Computed values

transition-state theory on rev-vdW-DF2 on r2SCAN+rVV10 geometries predicts that one CH4 molecule on free-standing graphene with a six-atom hole (one ring) whose 6 rim atoms are replaced by N (remark: not checked against measurements; the molecule can also react with the sheet; rough, by a factor of ten or more; no tunnelling) has a log10 of the permeation rate per pore in s⁻¹ from the gas at 1 bar and 25 °C of -17.6 and a log10 of the permeation rate per pore in s⁻¹ from the gas at 1 bar and 400 °C of -4.5. transition-state theory on HSE06-D3(BJ) on r2SCAN+rVV10 geometries gives one H2O molecule on free-standing monolayer h-BN with a four-atom hole (one N and its three neighbours) whose 6 rim atoms are replaced by O (remark: not checked against measurements; rough, by a factor of ten or more; no tunnelling) a log10 of the permeation rate per pore in s⁻¹ from the gas at 1 bar and 25 °C of -5.3 and a log10 of the permeation rate per pore in s⁻¹ from the gas at 1 bar and 400 °C of 0.2.